gas-phase reaction of GaF3 with CH3CH(CH3)OH to form Ga(CH3CH(CH3)O)F2 by proton transfer and HF elimination by ωB97X-D3(BJ) => Ga-O bond length in the first product (bond formed by the reaction) 1.75 Å, Mayer bond order of the first product's new gallium–oxygen bond 1.17, Hirshfeld atomic charge of gallium in product 1 0.74 e, interatomic distance R(H-F) of the newly created bond in the second product 0.93 Å, Mayer's bond order for the new hydrogen-fluorine bond in the second-listed product 0.97